Computed values

## ScRhGe (space group P-62m, no. 189)
DFT (r2SCAN) results
mass per unit volume: 7.44 g cm⁻³
energy above the lowest-energy combination of other phases: -64 meV per atom
crystal binding energy relative to isolated atoms: 5.50 eV/atom
Fermi-level density of states: 0.33 per eV per atom